Computed values

RbPbI3 (space group #167) by PET-OMat-S (machine-learned potential) (remark: without LO-TO splitting) -> top optical phonon 108 cm⁻¹
YScS (space group #129) by PET-MAD-S 1.6 (machine-learned potential) (remark: without LO-TO splitting) -> top optical phonon 343 cm⁻¹
Fe5Pt4Ni4 (space group #87) by MACE-MPA-0 (machine-learned potential) (remark: without LO-TO splitting) -> top optical phonon 238 cm⁻¹
SiH8 (space group #119), under an applied pressure of 2 GPa by r2SCAN+D3(BJ) (remark: without LO-TO splitting) -> top optical phonon 4379 cm⁻¹
Hf8Ta (space group #139) by MACE-MPA-0 (machine-learned potential) (remark: without LO-TO splitting) -> top optical phonon 111 cm⁻¹
ZnAl4As4Se (space group #160) by SG4 (remark: without LO-TO splitting) -> top optical phonon 382 cm⁻¹
Y2AuPt3 (space group #99) by HSE12 (remark: without LO-TO splitting) -> top optical phonon 177 cm⁻¹
In2BiS (space group #123) by PET-OMat-S (machine-learned potential) (remark: without LO-TO splitting) -> top optical phonon 148 cm⁻¹
FeCo2Ni (space group #139) by PET-OMat-S (machine-learned potential) (remark: without LO-TO splitting) -> top optical phonon 263 cm⁻¹
Nb3Mo2Cu (space group #65) by MACE-MPA-0 (machine-learned potential) (remark: without LO-TO splitting) -> top optical phonon 222 cm⁻¹
B7N4P3 (space group I-4m2) by GFN1-xTB (tight binding) (remark: without LO-TO splitting) -> top optical phonon 1015 cm⁻¹
CdPbPSb (space group #24) by PET-OMat-S (machine-learned potential) (remark: without LO-TO splitting) -> top optical phonon 254 cm⁻¹
CoPd2 (space group #71) by SevenNet-0 (machine-learned potential) (remark: without LO-TO splitting) -> top optical phonon 187 cm⁻¹
BaSrSc4O8 (space group #162) by SevenNet-l3i5 (machine-learned potential) (remark: without LO-TO splitting) -> top optical phonon 778 cm⁻¹
B2 IrAl, under an applied pressure of 16 GPa by MACE-MPA-0 (machine-learned potential) (remark: without LO-TO splitting) -> top optical phonon 307 cm⁻¹
Ba2NbIrO6 (space group #225) by BLYP (remark: without LO-TO splitting) -> top optical phonon 702 cm⁻¹
HfIrSi (space group #189) by MACE-MPA-0 (machine-learned potential) (remark: without LO-TO splitting) -> top optical phonon 351 cm⁻¹
SrPb5Se6 (space group #12) by PET-OMat-S (machine-learned potential) (remark: without LO-TO splitting) -> top optical phonon 141 cm⁻¹
Ag4Sn (space group C2/m) by DFT-PBEsol (remark: without LO-TO splitting) -> top optical phonon 143 cm⁻¹
Sc6Al2O (space group Fm-3m) by vdW-DF2 (remark: without LO-TO splitting) -> top optical phonon 398 cm⁻¹
Ca2SnGeO6 (space group #87) by MACE-MPA-0 (machine-learned potential) (remark: without LO-TO splitting) -> top optical phonon 741 cm⁻¹
Sr2CuF8 (space group #12) by SevenNet-0 (machine-learned potential) (remark: without LO-TO splitting) -> top optical phonon 495 cm⁻¹
WPdTe3Se (space group #156) by PET-OMAD-S (machine-learned potential) (remark: without LO-TO splitting) -> top optical phonon 216 cm⁻¹
CdHgSSe (space group #156), (0001) biaxial strain, ε = -2.4% by AM05 (remark: without LO-TO splitting) -> top optical phonon 257 cm⁻¹